Within DFT-r2SCAN, the Ru2Pt2NiAl5(110) surface [P4/mmm] (6.4 Å film) is found to have a work function φ of 4.8 eV.
Within DFT-PBEsol, Br substituting for Se in a sheet of Ge2SeTe (under +0.75% of biaxial strain in its plane, 25% Br) (remark: doubtful) is found to have a work function φ of 3.5 eV.
A (110) film of Sc3BC3 (about 12 Å thick (on the ordered crystal's own axes)) was studied in DFT-HSE06, where its work function φ equals 3.8 eV.
Within DFT-PBEsol, the ScAgGa(10-10) surface [P-62m] (19.2 Å film) is found to have a work function φ of 3.9 eV.
Within r2SCAN+D4, the Au3Al2(10-11) surface [R-3m] (10.5 Å film) is found to have a work function φ of 4.6 eV.
Within DFT-PBEsol, the (010) surface of La2Fe2Al2C [C2/m] (6.3 Å film) is found to have a work function φ of 3.7 eV.
The (10-11) surface of HfNi6Ge6 [P6/mmm] (7.6 Å film) was studied in DFT-HSE06, where its work function φ equals 4.7 eV.
Within DFT-HSE06, the Mg3Y2Cu(10-10) surface [P6_3/mmc] (15.2 Å film) is found to have a work function φ of 3.3 eV.
Within DFT-r2SCAN, the MnFe2Ni3(100) surface [C2/m] (11.1 Å film) is found to have a work function φ of 4.1 eV.
Ge substituting for Sb (site 2 of 4) in a sheet of Sb4Se3Te3 (1 in 8) was studied in DFT-PBEsol (remark: doubtful), where its work function φ equals 5.2 eV.
the LaPdCuSn2(100) surface [P4/nmm] (9.0 Å film) was studied in rev-vdW-DF2, where its work function φ equals 4.1 eV.
the La4AuAg2Ga(10-10) surface [R-3m] (6.1 Å film) was studied in DFT-PBEsol, where its work function φ equals 3.0 eV.